CTe2 (R-3c); HSE06+D3(BJ) (remark: doubtful: it includes the strain energy of another functional's geometry); formation energy 1.3 eV per atom
CaAu4Bi4 (I4/m); DFT-r2SCAN; formation energy -0.2 eV per atom
Hf4Au4BiSb3 (Fmm2); r2SCAN+rVV10 (remark: doubtful: it includes the strain energy of another functional's geometry); formation energy -0.3 eV per atom
HgAsP (C2); DFT-PBEsol; formation energy 0.1 eV per atom